pyrite-type MgO2, Ru at the Mg position, 1 in 8
functional: HSE
remark: doubtful: it includes the strain energy of another functional's geometry
energy of substitution: 4.2 eV

BaAgBi (P63/mmc, hexagonal), P at the Bi position, 1 in 8
functional: GGA-PBEsol
theoretical E_LUMO − E_HOMO: 0.000 eV